Calculated properties

Task: estimate the r2SCAN result for Sr2Rh2P [C2/c].
Answer: Im ε_inter at ħω = 3 eV 9.7 and Im ε_inter at ħω = 5 eV 4.6

Q: What does r2SCAN+rVV10 give for C14H16N2S2 [P21/c]?
A: The sulfur 3p occupation number per atom is 3.7 and the occupied S 3p band center relative to the valence band maximum is -3.10 eV.